{"compound": "bixbyite In₂O₃", "space_group": "Ia3̄", "system": "osmium at the indium position, charge +3, spin 1, on the In site with 6 O at a mean 2.19 Å, about C2 symmetry, nucleus: In with 6 O at 2.13 to 2.41 Å, 3.43 Å from the atom with the most spin, mean of 2 alike", "method": "r2SCAN on HSE06 geometries", "remark": "the isotropic part lacks core polarization", "isotropic ¹¹⁵In hyperfine coupling a [MHz]": 56.4, "axial ¹¹⁵In hyperfine coupling b (A∥ = a + 2b) [MHz]": 1.96}
{"compound": "zinc-blende InP", "space_group": "F4̄3m", "system": "complex formed by nitrogen at the phosphorus position and a phosphorus monovacancy, charge 0, spin 1/2, about C1 symmetry, nucleus: In with 1 N at 2.25 Å and 2 P at 2.64 Å, with the most spin", "method": "HSE06", "remark": "this charge is never the stable one; the isotropic part lacks core polarization", "isotropic ¹¹⁵In hyperfine coupling a [MHz]": 3503, "axial ¹¹⁵In hyperfine coupling b (A∥ = a + 2b) [MHz]": 82.1}